Calculated properties

r2SCAN+D3(BJ) run on Sb2Se2ICl in C2/m, #12 finished: hole eff. mass (directional harmonic avg.) = 0.787 mₑ, largest normal-mode wavenumber at the simulation cell's Brillouin-zone center = 221.4 1/cm, alloy formation enthalpy from the R-3m parent compounds SbSeCl and SbSeI = -2.163 meV atom⁻¹
r2SCAN run on TlGa3Al2P6 in P3m1, #156 (remark: doubtful) finished: average electron effective mass = 0.36 mₑ